DFT results

formula	system	functional	remark	energy of the crystal that it was cut from relative to the bulk monoclinic (P21/c) phase [meV per cation]
slab model of the cubic HfO₂ (110) surface (Fm-3m, free-standing, 5 cation layers)	bare surfaces, constrained to its original symmetry	r2SCAN on r2SCAN+rVV10 geometries	not checked against measurements	233.2
substrate-free ZrO₂ film 4 cation layers thick, cut parallel to the (110) plane of the tetragonal P42/nmc crystal	Miller indices based on a 3.6 × 3.6 × 5.2 Å unit cell, in-plane lattice constants relaxed with symmetry imposed, areas taken before relaxation, unpassivated	PBEsol on r2SCAN+rVV10 geometries	not checked against measurements	78.7